r2SCAN gives Ti$_8$Ta$_2$Rh (space group C2/m) a Ti–Rh nearest-neighbor distance of 2.58 Å, a distance between nearest titanium atoms of 2.68 Å and a Ti–Ta nearest-neighbor distance of 2.79 Å.
r²SCAN+rVV10 predicts that EuAl2Se2S2 (space group Cccm) has an Al–S nearest-neighbor distance of 2.25 Å, an Al–Se nearest-neighbor distance of 2.40 Å and a Eu–S nearest-neighbor distance of 3.14 Å.
r2SCAN predicts that AmAu4 (space group I4/mmm) has a distance between nearest gold atoms of 2.66 Å and an Am–Au nearest-neighbor distance of 3.13 Å.
r2SCAN predicts that Y2MgIr4Ge3 (space group P-4m2) has an Ir–Ge nearest-neighbor distance of 2.42 Å, a Mg–Ir nearest-neighbor distance of 2.58 Å and an Y–Ir nearest-neighbor distance of 3.13 Å.
r²SCAN+rVV10 gives C$_{14}$H$_{12}$BrNO$_4$ (space group C2) a H–N nearest-neighbor distance of 1.04 Å, a H–O nearest-neighbor distance of 1.05 Å, a C–H nearest-neighbor distance of 1.08 Å, a C–O nearest-neighbor distance of 1.23 Å, a distance between nearest carbon atoms of 1.38 Å and a C–Br nearest-neighbor distance of 1.91 Å.
r2SCAN predicts that LaAg2F11 (space group Ibam) has a distance between nearest fluorine atoms of 1.72 Å, an Ag–F nearest-neighbor distance of 1.93 Å and a La–F nearest-neighbor distance of 2.39 Å.
r2SCAN predicts that Sr$_2$YSbO$_6$ (space group R$\bar{3}$) has a Sb–O nearest-neighbor distance of 1.99 Å, an Y–O nearest-neighbor distance of 2.22 Å and a Sr–O nearest-neighbor distance of 2.54 Å.
r2SCAN predicts that K$_2$Pt(CN)$_4$ (potassium platinocyanide) (space group Pccn) has a C–N nearest-neighbor distance of 1.16 Å, a Pt–C nearest-neighbor distance of 1.98 Å and a K–N nearest-neighbor distance of 2.80 Å.
r2SCAN gives La$_2$NiSi (space group Amm2) a Ni–Si nearest-neighbor distance of 2.32 Å, a La–Ni nearest-neighbor distance of 2.89 Å and a La–Si nearest-neighbor distance of 3.00 Å.
r²SCAN+rVV10 predicts that C$_{14}$H$_8$N$_6$O$_2$ (space group P2$_1$/c) has a C–H nearest-neighbor distance of 1.08 Å, a C–N nearest-neighbor distance of 1.32 Å and a C–O nearest-neighbor distance of 1.36 Å.
r²SCAN+rVV10 gives Rb$_2$ThSe$_3$ (space group C2/m) a Th–Se nearest-neighbor distance of 2.94 Å and a Rb–Se nearest-neighbor distance of 3.27 Å.
r2SCAN gives MgAg$_3$Zn$_3$ (space group P6$_3$/m) an Ag–Zn nearest-neighbor distance of 2.68 Å and a Mg–Ag nearest-neighbor distance of 2.84 Å.